Computed values

Calculations on an O vacancy (charge -2; 5.6 Å into the amorphous Hf0.5Zr0.5O2 from the interface; nearest its centre are Zr at 1.9 Å, Zr at 2.1 Å and O at 2.2 Å) in a stack of amorphous Hf0.5Zr0.5O2/amorphous SiO2 heterostructure with PBEsol on HSE06 geometries (remark: atoms' shifts narrowly missed their lab check; one small model of the interface; includes a wider rearrangement of the stack) yield a change in O 1s binding energy on introducing the defect (initial-state model, single atom, higher in value of 2 kinds of site 3.6 Å from the defect centre) of -0.10 eV, an initial-state shift in the 1s binding energy of one oxygen atom caused by the defect centered 3.8 Å away of -0.34 eV, an initial-state shift in the 4f binding energy of one hafnium atom caused by the defect centered 3.8 Å away of -0.14 eV, an initial-state shift in the 1s binding energy of one oxygen atom caused by the defect centered 3.9 Å away of -0.33 eV and an initial-state shift in the 3d binding energy of one zirconium atom caused by the defect centered 3.9 Å away of -1.11 eV.

With r2SCAN meta-GGA, we obtain for platinum substituting for silicon (Pt_Si) in zinc-blende Si0.5Ge0.5 (atomically ordered alloy, defect with charge q = +2) (remark: such values missed their lab check; one k-point can split like atoms by about 0.3 eV) an average initial-state Ge 2p core-level shift (CLS, binding-energy scale) from pristine bulk for 3 atoms in the shell 2.4 Å from the defect center, lower in value of the shell's 2 environments of 0.70 eV and an initial-state Ge 2p core-level binding energy shift relative to the pristine crystal for an atom 2.4 Å from the defect center (higher value of 2 inequivalent site types at that distance) of 0.87 eV.

Calculations on a Ti atom (in HI2OTi; bonded to O and 2 I, and to 2 O of the surface) of the adsorbed product of the step O-TiI3* + H2O → O-TiI2(OH)* + HI (earlier: TiI4 binds at O-H and loses I as HI) on hydroxylated anatase TiO2(001), with 4.7 terminal OH per nm² (coverage 0.78 per nm²) with r²SCAN+rVV10 (remark: the real surface's full reconstruction is left out; the product may have lower forms) yield a bonded Ti–O distance of 1.94 angstrom, a bonded Ti–I distance of 2.67 angstrom, a shortest adsorbate–surface Ti–O distance of 1.76 angstrom, a Ti-O bond length to surface (max) of 1.94 angstrom and a Δz above the uppermost heavy atom of the adsorbate-free surface of 1.0 angstrom.

Calculations on an O atom (bonded to 2 In and 1 Ga; 3.87 Å from the defect) at an O vacancy (charge +2; the missing O was bonded to 3 In and 1 Ga; nearest metals In at 2.3 Å, Ga at 2.4 Å, In at 2.5 Å, In at 3.2 Å and Ga at 3.5 Å) in amorphous ternary oxide containing indium and gallium in a mole ratio of 2 to 1 with LAK on r²SCAN geometries (remark: such values missed their lab check; a learned potential made the glass) yield an electric quadrupole coupling constant C_Q of the O-17 nucleus of 4.54 MHz.

Calculations on an O atom (bonded to 2 Ga and 1 Zn at 1.81 to 1.97 Å) in amorphous ternary oxide containing gallium and zinc in a mole ratio of 1 to 1 (defect-free quenched configuration #8) with HSE06 on r²SCAN geometries (remark: such values missed their lab check; a learned potential made the glass) yield an electric quadrupole coupling constant C_Q of the O-17 nucleus of 5.09 MHz.

Calculations on the reaction Ti(N(CH3)2)3(Cp)* → Ti(CH3NCH2)(N(CH3)2)2(Cp)* + H* on Si-terminated C54-TiSi2(111) precovered with 3.3 N(CH3)2 per nm² (slab area 1.82 × 10⁻¹⁴ cm² per cell) with rev-vdW-DF2 (remark: this method missed its lab check on clean surfaces' barriers; the surface itself rearranges; it binds differently on the clean surface) yield an ETS(covered) − ETS(clean), both relative to the gas phase of 0.87 eV.

With DFT-LDA, we obtain for scandium and hydrogen co-doped monoclinic Hf0.5Zr0.5O2 (P21/c) with cation-site and anion-site dopant fractions of 3.12% and 1.56% respectively (fully relaxed, single Zr16Hf15ScO63H SQS) an average low-frequency dielectric constant at constant strain of 18.2, a lowest principal static κ at fixed strain of 15.0, a middle principal static relative permittivity at fixed strain of 19.0 and a highest principal component of the static clamped-strain permittivity of 20.7.

Calculations on NH2 on AlN(0001) covered by F at three-quarters of a monolayer, counted per top Al atom (adsorbed without dissociation, 1.00/nm²) with r²SCAN+rVV10 (remark: not checked against measurements; the slab has an unscreened polarization field; a bond of the surface opens) yield an E_ads (negative for stable adsorption) of -2.36 eV.